Q: What does rev-vdW-DF2 give for BI3 on the (111) surface of copper (remark: this method missed its lab check; some starts fell apart, so it may be short-lived)?
A: The adsorbate binding energy (negative = attractive) is -1.91 eV and the formation energy taking HI(g), BH3(g) and H2(g) as reference states is -3.61 eV.

Q: What does r²SCAN ΔSCF give for an In atom (neighbours O at 2.11, 2.13, 2.16, 2.16, 2.17 and 2.33 Å; nearest metal Zn at 3.11 Å; 2.46 Å from the defect) at interstitial H (charge +1; as a hydroxyl; nearest metals In at 2.4 Å, In at 2.5 Å, In at 2.6 Å, Ga at 3.1 Å and In at 3.1 Å) in amorphous In-Ga-Zn oxide (In:Ga:Zn = 3:1:1) (remark: not checked against measurements; a learned potential made the glass; without the cell's charged background, about 0.2 eV higher per unit of positive charge)?
A: The ΔBE(In 3d) relative to the In mean in the defect-free film is 0.06 eV.

Q: What does r2SCAN give for a Ga atom (neighbours O at 1.84, 1.85, 1.86 and 1.87 Å; nearest metal Ga at 3.07 Å; 4.65 Å from the defect) at an O vacancy (charge +1; the missing O was bonded to 1 In and 2 Ga; nearest metals Ga at 1.5 Å, Ga at 2.0 Å, In at 2.5 Å, Ga at 3.3 Å and Ga at 3.6 Å) in amorphous In-Ga mixed oxide with a molar In-to-Ga ratio of 1:5 (remark: a learned potential made the glass; this form is never the stable one in HSE06)?
A: The local s spin magnetization inside the PAW sphere is 0.002 electrons, the p spin population ρ_p inside the atom's PAW sphere is 0.001 electrons and the atomic d spin population ρ_d within the PAW radius is 0.001 electrons.

Q: What does ωB97X-D3(BJ) give for the ligand-exchange pathway from Hf(CH3O)4 + Si2H6 to HfH(CH3O)3 + CH3OSiH2SiH3 in the gas phase?
A: The ΔS_r(T = 298 K, P = 1 bar) is 19.0 J/(mol K) and the ZPE contribution to the enthalpy of reaction is 1.4 kJ/mol.

Q: What does a collision-limit estimate on PBE0-D3(BJ) give for the gas-phase reaction SiMe3(OtBu) → SiMe2(OtBu) + Me (remark: not checked against measurements)?
A: The log10 of an upper bound on the high-pressure rate constant in s⁻¹ at 200 °C is -22.3, the log10 of an upper bound on the high-pressure rate constant in s⁻¹ at 300 °C is -15.1 and the log10 of an upper bound on the high-pressure rate constant in s⁻¹ at 400 °C is -10.1.

Q: What does PBE0-D3(BJ) on r²SCAN+rVV10 geometries give for the reaction Si-Si + HF → Si-F + H-Si of one molecule with one Si-Si bond in hydrogenated amorphous silicon carbide (a-SiC:H, 42 at.% H, Si40C44H60 cell) (at one representative 2.48 Å bond, attacked Si coordinated to 3 C and 1 Si, leaving Si coordinated to 3 C and 1 Si at 99°, 107° and 110° to that bond) (remark: the glass is a bond-switching model; the highest of 2 saddles)?
A: The computed Γ-point band gap of the cell at the transition state is 4.26 eV.

Q: What does r2SCAN give for a Ga atom (bonded to 5 O; 3.02 Å from the defect) at an O vacancy holding two H (charge +2; as one H on metal and a hydroxyl; the missing O was bonded to 2 Ga and 1 Zn; nearest metals Ga at 1.8 Å, Ga at 1.9 Å, Zn at 2.5 Å, Zn at 3.9 Å and Ga at 3.9 Å) in InGaZnO4 in the amorphous phase (remark: such values missed their lab check; a learned potential made the glass)?
A: The ⁷¹Ga quadrupolar coupling constant C_Q is 13.0 MHz and the asymmetry η_Q of the quadrupole coupling tensor is 0.65.

Q: What does r²SCAN ΔSCF on r²SCAN+rVV10 geometries give for a surface Mo atom (bonded to 10 Mo, and to Hf of the adsorbate; 0.1 Å below the adsorbate-free surface's top heavy atom) beside intact adsorbed HfF4 on bare Mo(110) (coverage 0.89 per nm²) (remark: its lab check passed, but had no case like this)?
A: The Mo 3d5/2 core-level binding energy relative to E_F (calibrated against one experimental peak) is 227.39 eV, the Mo 3d5/2 relative binding energy (substrate line set to zero) is -0.51 eV, the Mo 3d5/2 XPS shift due to initial-state effects, measured from the substrate's own peak is -0.49 eV and the final-state contribution to the Mo 3d5/2 core-level shift relative to the substrate peak is -0.02 eV.

Q: What does r²SCAN+rVV10 give for the reaction N-H* + MoO2Br2 → N-MoO2Br* + HBr at a full inhibitor layer of acetylacetone (enol) (bound by Hacac + NH2* → C5H7O2* + NH3; 3.4 per nm²), less one molecule per cell, on NH2/NH-terminated amorphous Si3N4 (4.3 NH2/nm², 4.3 NH/nm²) (in-plane cell area 1.16 nm²) (remark: not checked against measurements; its edge-sharing tetrahedra may be unusually reactive; one patch of a glass that a learned potential made; the slab has a lower form)?
A: The ΔE, separated reactants → separated products is 0.55 eV.

Q: What does CCSD(T)//ωB97X-D3(BJ) give for the TiF2(NH2)⁻ + F dissociation channel of electron attachment to an isolated TiF3(NH2) molecule (remark: not checked against measurements; a ground state's spin is unsure)?
A: The thermochemical onset at 0 K is 5.36 eV.

Q: What does RPBE on r²SCAN geometries give for Te substituting for Ru at the I2 intrinsic stacking fault on (0001) in Ru in P6_3/mmc, hexagonal (remark: not checked against measurements; the reference site may not be converged)?
A: The E_seg at the site nearest the fault plane, negative for binding is -0.829 eV.

Task: estimate the PBEsol result for TaPt3 intermetallic in Pmmn, orthorhombic (r2SCAN cell and atomic positions, with b > c > a).
Answer: product of bulk resistivity and electron mean free path for current along a, with constant mean free path 12.9 ×10⁻¹⁶ Ω m², ρ₀λ product along b (constant mean free path approximation) 12.5 ×10⁻¹⁶ Ω m², c-axis ρ₀λ figure of merit in the constant-mean-free-path approximation 28.5 ×10⁻¹⁶ Ω m² and ρ_0λ from the directionally averaged conductivity in the constant-mean-free-path approximation 15.6 ×10⁻¹⁶ Ω m²

Q: What does HSE06 on r²SCAN geometries give for the intrinsic stacking fault on (111) in Ge in Fd-3m (with 10×10²⁰ free electrons per cm³) (remark: not checked against measurements)?
A: The planar fault energy is 55.1 mJ/m².

Q: What does LDA give for Pca2₁ HfO2 with 6.25% In on cation sites, compensated by vacancies on 1.56% of O sites ((111)-oriented film, ε = +2% (biaxial), one Hf30In2O63 special quasirandom structure, monodomain, x1 along the long cell axis, x3 along P referenced to fluorite) (remark: not checked against measurements)?
A: The piezoelectric charge constant d33,f of a clamped film, perpendicular to the film plane is -0.14 pm/V.

Task: estimate the ωB97X-D3(BJ) result for gaseous BH2I (name: iodoborane).
Answer: center-to-ligand B-H separation 1.187 Å, boron–iodine distance 2.098 Å, H-B-H bond angle 124 ° and H–B–I angle 118 °

Task: estimate the HSE06-D3(BJ)//r²SCAN+rVV10 with a ωB97M-V cluster correction result for the reaction O-WCl4* + SiH4 → O-WHCl3* + SiH3Cl (ligand swap with a co-reactant; following O-H* + WCl5 → O-WCl4* + HCl; the grafted W is bonded to one O and one OH of the surface) on α-cristobalite SiO2(101) terminated by 4.9 non-geminal single silanol groups per nm² (in-plane supercell area 1.63 nm²) (remark: not checked against measurements).
Answer: transition-state energy relative to the adsorbed state 0.86 eV, apparent barrier referenced to separated reactants 0.51 eV, reverse activation barrier measured from the adsorbed final state 0.82 eV and max(E_j − E_i) over all states i and later states j of the reaction path, including the desorbed state 0.86 eV

Task: estimate the HSE06 result for a rhodium-for-indium substitution in bixbyite In2O3 in Ia-3, cubic (most stable geometry for each charge state) (remark: not checked against measurements).
Answer: ΔV_rel (q = +1, E_F = E_V) -6.7 Å³ and relaxation volume of the defect with charge +1, electron chemical potential at the CBM -0.8 Å³

Q: What does r²SCAN+rVV10 on r²SCAN geometries give for the recoil ejection of Br from the surface of surface obtained by adding 0.8 HBr units per nm² to clean Si(100) with p(2×2) dimer buckling (momentum imparted along the outward normal to the topmost atom, Br, held to the surface by 1 Br-Si bond, 1.18 nm² surface cell at 0 K) (remark: the same calculation in r2SCAN missed its lab check on differences between elements' cohesive energies)?
A: The energy required to fully detach neutral Br without re-optimisation of any atomic positions is 3.75 eV.

Task: estimate the detailed balance with unit sticking on rev-vdW-DF2 result for CH3CH2CH3 adsorbed on Ir(111) (remark: this method missed its lab check on binding energies).
Answer: log₁₀ of the desorption rate coefficient in s⁻¹ at 200 °C 11.1, log₁₀ of the desorption rate coefficient in s⁻¹ at 300 °C 11.7 and log₁₀ of the desorption rate coefficient in s⁻¹ at 400 °C 12.2

Q: What does PBEsol ΔSCF on r²SCAN geometries give for Zr on Si's site in 4H-SiC in P63mc (4H polytype, charge 0, on the Si site with 4 C at 1.88 to 1.89 Å, atom: C with 4 Si at 1.91 to 1.93 Å and 1 Zr at 3.01 Å, 3.0 Å from the defect) (remark: such values missed their lab check)?
A: The C 1s core-level shift relative to the same site in the perfect crystal is 0.21 eV and the ΔE_B(C 1s) relative to the perfect-crystal C site average is 0.23 eV.

Task: estimate the r²SCAN with HSE06 band edges result for a lanthanum-for-silicon substitution in ZrSiO4 in I4_1/amd, tetragonal (remark: a further charge may be stable; this method missed its lab check).
Answer: highest stable charge q 3 e and minimum stable charge state -1 e

Task: estimate the PBE0-D3(BJ) result for the gas-phase reaction SiH2(NHtBu)2 → SiH2(NH2)(NHtBu) + Me2C=CH2 (remark: not checked against measurements).
Answer: enthalpy change of the reaction at 298 K 69.6 kJ/mol and reaction entropy change at 298 K, 1 bar 194 J/(mol K)

Q: What does optB88-vdW//rev-vdW-DF2 give for the reaction NH3* + I* → NH2* + HI* on Si-terminated TaSi2(10-12) (remark: the same calculation in rev-vdW-DF2 missed its lab check; the surface itself rearranges)?
A: The transition-state energy relative to the separately adsorbed reactants is 1.59 eV.

Task: estimate the r²SCAN+rVV10 result for the reaction O-H* + MoCl5 → O-MoCl4* + HCl at a full inhibitor layer of iodoethane (bound by EtI + H* → C2H5* + HI; 4.5 per nm²), less one molecule per cell, on a-Al2O3 slab with 7.2 surface OH per nm² (in-plane cell area 1.11 nm²) (remark: not checked against measurements; one patch of a glass that a learned potential made; the slab has a lower form).
Answer: transition-state energy referenced to the reactants at infinite separation -0.08 eV, ΔE‡ (from the adsorbed state) 0.64 eV, E_TS(inhibited) − E_TS(uninhibited), each at its best site 1.23 eV, reaction energy with the products still adsorbed, referenced to the separated reactants -0.98 eV and ΔE, separated reactants → separated products -0.74 eV